Calculations on W₃NbSe₈ (space group P6̄m2, #187) with SG4 (remark: doubtful: it includes the strain energy of another functional's geometry) yield a ΔEf of -0.67 eV atom⁻¹.